First-principles data

compound  space group  system  theory  workfunction [eV]
trigonal VMoN$_2$(10$\bar{1}$0) slab  #164  9.6 Å film  r2SCAN+rVV10  4.40